First-principles data

NbPt6In (space group P4/mmm), neutral indium vacancy (V_{In}), periodic cell with 32 atoms; HSE06; density of states within about 0.4 eV of the Fermi energy: 0.379 states/eV per atom
MgZr2Mo (space group P4/mmm); HSE06; computed bandgap: 0.0 eV
Sc2BiTe (11-20) surface (space group R-3m), film 6.2 angstroms in thickness; PBEsol; density of states within about 0.2 eV of the Fermi energy: 0.597 states/eV per atom
Ti2Pd2AlSb (110) surface (space group I-42d), film 4.3 angstroms in thickness; PBEsol; γ_surf: 1.7 J/m^2
SnGe5Se5Te (space group P3m1), neutral tellurium vacancy (V_{Te}), 48-atom cell, chemical potentials of the pure elements; r²SCAN (remark: doubtful: it includes the strain energy of another functional's geometry); formation energy: 1.9 eV
Sc2Rh4ZnIn (space group C2/m); r²SCAN; mean atomic volume: 16 Å³ per atom
ScSbTe (100) surface (space group I4/mmm), film 4.1 angstroms in thickness; HSE06 (remark: doubtful: it includes the strain energy of another functional's geometry); γ_surf: 0.3 J/m^2
CrNi5Zn4 (space group P4/mmm); PBEsol; formation enthalpy: -0.2 eV atom⁻¹
ordered Hg0.2Zn0.8S0.2Te0.5Se0.3 (space group C2); CAM-B3LYP (remark: doubtful: it includes the strain energy of another functional's geometry); mixing energy relative to HgZn4SSe4 and HgZn4STe4 in the I-4m2 structure: 10.36 meV atom⁻¹
MnPdP (space group P4/nmm); PET-OMat-S (machine-learned potential); mean atomic volume: 13 Å³ per atom
Ca3SiO (space group Imma), substitutional indium on the calcium site (In_{Ca}) (11-fold site), sublattice concentration 1/18; r²SCAN (remark: doubtful); net spin magnetic moment per cell: 0.999 Bohr magnetons
BaIrRhCu (11-20) surface (space group R3m), film 8.7 angstroms in thickness; r²SCAN (remark: doubtful); γ_surf: 1.4 J/m^2
Mg2Y4MnCrB2 (space group I4/mmm); SCAN+rVV10 (remark: doubtful: it includes the strain energy of another functional's geometry); mixing energy relative to MgY2CrB and MgY2MnB in the P4/mmm structure: -9.472 meV atom⁻¹
Cs2KRbTe2Se4 (space group Cm); HSE06; computed bandgap: 1.7 eV
Ca2SiS4 (space group Ama2), neutral silicon on the sulfur site (Si_{S}) (5-fold site), periodic cell with 28 atoms; r²SCAN; net spin magnetic moment per cell: 2 Bohr magnetons; highest spin magnetic moment among all atomic sites: 0.451 Bohr magnetons
BaMg2S3 (space group Immm), substitutional tellurium on the sulfur site (Te_{S}) (6-fold site), sublattice concentration 1/27; evGW0@r2SCAN; computed largest Eg near the Fermi energy: 3.350 eV; computed HOMO-LUMO gap: 3.350 eV
Ir3CuAl4 (110) surface (space group P4/mmm), film 8.4 angstroms in thickness; PBEsol; computed bandgap: 0.0 eV
In5Al2Sb7 (space group P1), neutral antimony on the indium site (Sb_{In}) (site 2 of 3), 42-atom cell, chemical potentials of the pure elements; r2SCAN+SOC (remark: doubtful: it includes the strain energy of another functional's geometry); formation energy: 1.7 eV
In2S3, freestanding sheet; r2SCAN+D4; valence band maximum below the vacuum level: 7.1 eV
ScHfN2 (space group P4/mmm); r2SCAN+D3(BJ)+SOC (remark: doubtful: it includes the strain energy of another functional's geometry); formation enthalpy: -2.2 eV atom⁻¹
CaPt2AlGe (space group P4/nmm), substitutional lead on the aluminum site (Pb_{Al}), dopant: Pb, 25%; PBEsol; density of states within about 0.4 eV of the Fermi energy: 0.528 states/eV per atom
MgPbSe2 (space group C2/m); r²SCAN; mean atomic volume: 25 Å³ per atom
CaIrGaAl (space group C2/m); PBEsol (remark: without LO-TO splitting); top zone-centre optical mode: 325 cm⁻¹
MnPd3Al4 (space group P4/mmm), (110) surface, 4.2 Å film; r²SCAN; magnetization M: 0.5 μ_B/atom
KNaGdTaO5 (100) surface (space group P4/nmm), film 11.3 angstroms in thickness; HSE06; valence band maximum below the vacuum level: 4.9 eV
Ta2SnSe4 (100) surface (space group Imm2), film 5.1 angstroms in thickness; HSE06 (remark: doubtful: it includes the strain energy of another functional's geometry); γ_surf: 0.8 J/m^2
HfTa5C6 (space group P-3m1), neutral hafnium on the tantalum site (Hf_{Ta}) (site 2 of 3), 48-atom cell, chemical potentials of the pure elements; r²SCAN (remark: doubtful); formation energy: -1.0 eV
W3GeSi5 (space group Fmm2), substitutional niobium on the tungsten site (Nb_{W}) (next to 3 Ge and 7 Si), dopant: Nb, 16.7%; HSE06; density of states within about 0.4 eV of the Fermi energy: 0.181 states/eV per atom
ZrV7C4S4 (space group P-3m1), pair in the middle configuration; OFR2; density of states within about 0.4 eV of the Fermi energy: 0.678 states/eV per atom
Sr2ZrAlO6 (space group Fm-3m), substitutional molybdenum on the zirconium site (Mo_{Zr}), sublattice concentration 1/4; OFR2; density of states within about 0.4 eV of the Fermi energy: 0.327 states/eV per atom
Si3Ge2Sn (space group I-4m2), neutral silicon vacancy (V_{Si}) (next to 2 Ge and 2 Si), periodic cell with 30 atoms; r²SCAN (remark: doubtful: a label or description may not fit the structure that was computed); mean outward relaxation of the nearest neighbours around the defect: -0.578 angstrom
Nb2Ru (space group Fmmm); optB86b-vdW; computed bandgap: 0.0 eV